1. B1 LiCl: AMSET without the carriers' screening of phonons (r2SCAN's bands fitted to HSE06's, with spin-orbit coupling) share of polar phonons in the pure crystal's scattering of electrons at 900 K 96 %, ratio of the best axis's peak power factor with electrons at 900 K by AMSET to the worst axis's at that doping 1.0, peak power factor with electrons at 900 K by AMSET along the best axis 5.1 μW/(cm K²), conductivity with 10¹⁹ electrons per cm³ at 900 K by AMSET 6 S/cm, mobility with 10¹⁹ electrons per cm³ at 900 K by AMSET 4 cm²/(V s)
2. rhombohedral ZnCdSeS [R3m, rhombohedral]: AMSET without the carriers' screening of phonons (r2SCAN's bands fitted to HSE06's, with spin-orbit coupling) share of polar phonons in the pure crystal's scattering of electrons at 900 K 97 %, ratio of the best axis's peak power factor with electrons at 900 K by AMSET to the worst axis's at that doping 1.0, peak power factor with electrons at 900 K by AMSET along the best axis 4.5 μW/(cm K²), conductivity with 10¹⁹ electrons per cm³ at 900 K by AMSET 82 S/cm, mobility with 10¹⁹ electrons per cm³ at 900 K by AMSET 51 cm²/(V s)